First-principles data

At the hybrid DFT (HSE06) level, C on B's site next to Si on B's site in h-BN in P63/mmc (at the measured lattice, charge +1, spin 1/2, about C1 symmetry, nucleus: B with 3 N at 1.41 to 1.51 Å, 2.62 Å from the atom with the most spin) shows a ¹¹B quadrupolar coupling constant CQ of 3.52 MHz, an EFG asymmetry (Vxx − Vyy)/Vzz of 0.37, a spin-up minus spin-down electron count in the atom's Voronoi cell of 0.004 electrons and an atomic p spin population ρp (PAW sphere) of 0.001 electrons.